DFT results

Formula, Symmetry, Case, Theory, Remark, Result
wurtzite AlN, #186, "yttrium–zirconium defect pair (Y_{Al}–Zr_{Al}), charge -1, spin 1, about Cs symmetry, nucleus: Al with 4 N at 1.86 to 1.89 Å, 2.91 Å from the atom with the most spin, mean of 2 alike", PBEsol on HSE06 geometries, "sensitive to the k-mesh; the sign means little, as η is near 1", ²⁷Al nuclear quadrupole coupling constant (NQCC) -3.29 MHz
alpha-quartz GeO2, #152, platinum interstitial (Pt_{i}), HSE, a lower state may be missing; this method missed its lab check on levels, emission FWHM at 300 K for hole capture in charge state +1 0.77 eV